compound, system, method, "distance from the Ag atom to its nearest neighbour, Ge (charge +1) [Å]", displacement of the Ag atom from the lattice site (charge +1) [Å], "distance from the Ag atom to its nearest neighbour, Ge (charge 0) [Å]", displacement of the Ag atom from the lattice site (charge 0) [Å], "distance from the Ag atom to its nearest neighbour, Ge (charge -1) [Å]", displacement of the Ag atom from the lattice site (charge -1) [Å]
zinc-blende Ge0.5Si0.5, Ag on the Si site (AgSi), DD-RSH-CAM, 2.48, 0.08, 2.45, 0.01, 2.42, 0.02